According to HSEsol, a neutral N interstitial in Mn5Fe3 [Cmmm] (32-atom cell) (remark: doubtful: the result may owe much to the strain of another method's geometry) has a net spin moment of the cell of 108.3 μB and a largest spin moment on one atom of 3.758 μB.